Computed values

With an optimally tuned hybrid with spin-orbit coupling, we obtain for triclinic WNa<sub>4</sub>O<sub>5</sub> (P-1, No. 2) a calculated electronic band gap of 6.01 eV.